Formula & Space group & Method & Energy of formation [eV per atom] & measured \\
\hline
ZnCoGeS4 & I-42m & r2SCAN meta-GGA & -0.58 & - \\
CsPdSn & I-42m & r2SCAN meta-GGA & -0.27 & - \\
TiVCu2Sn2 & P63/mmc & r2SCAN meta-GGA & -0.11 & - \\
Cs2TlFeF6 & Fm-3m & r2SCAN meta-GGA & -2.71 & - \\
RbSb2O3I & R3m & r2SCAN+rVV10 & -1.50 & - \\
CsNO2 & P3121 & r2SCAN+rVV10 & -1.04 & CsNO2 (Pm-3m): formation enthalpy = -369.45 kJ/mol (298.15 K) \\
SrLa2Pt3Bi4 & I-42d & DFT (PBE) & -0.81 & - \\
hafnium diantimonide (HfSb2) & P4/nmm & r2SCAN meta-GGA & -0.40 & - \\
K3AsO3S & R3c & r2SCAN meta-GGA & -1.69 & - \\
InSbO4 & P2/c & DFT (PBE) & -1.44 & - \\
Li3VS4 & I-42m & r2SCAN meta-GGA & -1.20 & - \\
NiMn4Fe3O8 & R-3 & PBE+U & -1.69 & - \\
CaY2O4 & Fd-3m & r2SCAN meta-GGA & -3.63 & - \\
NaCo4F10 & C2/c & r2SCAN+U & -2.37 & - \\
SrMgTiO4 & Cmc21 & r2SCAN meta-GGA & -3.15 & - \\
caesium tellurite (Cs2TeO3) & P3m1 & r2SCANh & -1.51 & - \\